Computed values

amorphous phase of In-Ga-Zn-O with 2:1:1 cation stoichiometry, Zn atom (bonded to 5 O at 1.89 to 2.49 Å), pristine structure from quench run 3
functional: LAK on r²SCAN geometries
remark: such values missed their lab check; a learned potential made the glass
⁶⁷Zn quadrupole coupling C_Q (eQV_zz/h): -24.0 MHz

amorphous In-Ga-Zn oxide (In:Ga:Zn = 1:2:1), Zn atom (bonded to 4 O; 3.41 Å from the defect) at an O vacancy (charge +2; the missing O was bonded to 1 In and 2 Ga; nearest metals In at 1.8 Å, Ga at 2.1 Å, Ga at 2.9 Å, Zn at 3.2 Å and Ga at 3.3 Å)
functional: r2SCAN meta-GGA
remark: such values missed their lab check; a learned potential made the glass
⁶⁷Zn quadrupole coupling C_Q (eQV_zz/h): 16.8 MHz
quadrupolar asymmetry parameter ηQ: 0.58